Calculated properties

Calculations on Mg2WO5 in Cmcm with AFQMC on cohesion (with the RPA's size correction) yield an AFQMC atomization energy per atom of 5.79 eV per atom and a correlation fraction of the cohesive energy (E_coh^corr/E_coh) of 40 %.